Simulation summary

[MS2] Mo4Se7S, ultrathin sheet, ε_biax = +2% in plane: CBM effective mass = 0.46 m_0
[MACE-MPA-0 (machine-learned potential)] Sr2HfTiO6 [Amm2], -1.2% uniaxial strain along [100]: strain energy = 1.482 meV atom⁻¹, uniaxial normal stress (compression negative) = -2.951 GPa
[rev-vdW-DF2] monoclinic Ge4S2SeTe [Pm], +2% (001) biaxial strain, out-of-plane dimension fixed: CBM effective mass = 0.25 m_0
[GGA-PBE] trigonal SiGe [P3m1], under uniaxial strain of -1.5% in the [1-100] direction, other dimensions fixed: average nearest-neighbor distance = 2.393 Å, minimum first-shell coordination distance d_min of Si = 2.353 Å, maximum first-shell bond length around silicon = 2.439 Å
[r²SCAN] wurtz-stannite GaCd2AgS4: CBM effective mass = 0.17 m_0
[GGA-PBE] rhombohedral ZrGeSi4N8 [R3m], under biaxial strain of +2% in the (11-20) plane: cell length c = 14.62 Å, volumetric mass density = 4.594 g cm⁻³, average nearest-neighbor distance = 1.873 Å, minimum first-shell coordination distance d_min of Si = 1.752 Å, maximum first-shell bond length around silicon = 2.062 Å, out-of-plane strain ε⊥ for the (11-20) orientation = -0.886 %
[HSE06] Hg3Zn3SeTe5 [P3m1]: computed direct band gap = 0.527 eV
[MACE-MPA-0 (machine-learned potential)] rhombohedral WTiLi2O6 [R3], uniaxial strain ∥ [0001]: -1.2%: average volume per atom = 10.5 A^3/atom
[r²SCAN] orthorhombic FePdRbF5 [Imma]: magnetization M = 0.00 μ_B/atom
[PET-OMat-S (machine-learned potential)] AgIn [P4/mmm], +3.6% biaxial strain in the (001) plane, other dimensions held: softest optical mode frequency at q = 0 (negative if unstable) = 61.32 cm^-1
[GGA-PBEsol] Ta2CrC3 [C2/m]: average nearest-neighbor distance at the 6-coordinate Cr site = 2.136 Å
[GGA-PBE] trigonal AlGa3N3As [P3m1]: volumetric mass density = 5.178 g cm⁻³, average nearest-neighbor distance = 2.010 Å, lattice parameter along the a axis = 3.381 Å, cell length c = 11.44 Å, average nearest-neighbor distance at the 4-coordinate As site = 2.386 Å